Calculated properties

When GaRhO3 (space group R-3) (at 600 K) is calculated with DFT (r2SCAN), the frequency below which heat is carried in 100 nm grains (50%) is 105 cm-1 and the frequency below which heat is carried in 100 nm grains (90%) is 237 cm-1.